{"formula": "Ni2 S1 Sc2 Sn1", "sg": "R3m", "case": "+2% biaxial strain in the (0001) plane", "xc": "PBEsol", "strain normal to the (0001) plane [%]": -1.240}
{"formula": "AuInSn3", "sg": "Cc", "case": "+1% biaxial strain in the (100) plane", "xc": "PBE", "density of states within about 0.2 eV of the Fermi level [states/eV per atom]": 0.449, "mean in-plane stress, positive in tension [GPa]": 0.454}